CrVO4-type indium phosphate in Cmcm; DFT-HSE06; calculated energy gap: 4.5 eV; vs measured: band gap = 4.5 eV (orthorhombic)